Crystal; Case; Theory; Remark; ⁶⁷Zn C_Q [MHz]
amorphous phase of In-Ga-Zn-O with 5:1:6 cation stoichiometry; "Zn atom (bonded to 4 O; 3.66 Å from the defect) at an O vacancy (charge 0; the missing O was bonded to 3 In and 1 Zn; nearest metals Zn at 1.6 Å, In at 2.1 Å, In at 2.3 Å, In at 2.8 Å and In at 2.9 Å)"; HSE06 on r2SCAN geometries; "such values missed their lab check; a learned potential made the glass; the sign means little, as η is near 1"; -18.2